Simulation summary

We ran rev-vdW-DF2 on H transfer to the surface (SiHCl3* → SiCl3* + H*) on the Si-terminated (112) slab of tetragonal MoSi2 with a preadsorbed F layer of 14.5 atoms nm⁻² (cell cross-section 1.24 nm^2) (remark: the layer has a lower arrangement that the search missed; the surface itself rearranges; the layer rearranges into a higher form than its reference, and a lower one may exist; may include a further rebuilding of the surface) and found that its stretched Si-H bond length in the TS geometry (bond breaking) is 2.03 Å, its transition-state imaginary-mode wavenumber with immobile slab atoms, sign dropped is 701 cm^-1, its Bader charge on the adsorbate in the transition state (net) is -0.19 e and its ZPE difference between transition state and initial state is -0.08 eV.